- Al4Sb3P [P-43m]: r2SCAN meta-GGA signed birefringence (nε − nω) 0.000